We ran DFT-HSE06 on the La_Zr-Ti_Hf associate in monoclinic ordered Hf0.5Zr0.5O2 (Pc, #7) (chemically ordered alloy) (remark: the host may rearrange around La_Zr–Ti_Hf(+1)) and found that its binding energy (La_Zr^0 + Ti_Hf^+ -> (La_Zr–Ti_Hf)^+, positive if bound) is 0.44 eV.

When the La_Hf-Si_Hf associate in monoclinic HfO2 is calculated with DFT-HSE06 (remark: the host may rearrange around La_Hf–Si_Hf(+2); the host may rearrange around La_Hf(+2)), the binding energy (Fermi level at the host's own trapped hole's level, positive if bound) is 0.83 eV.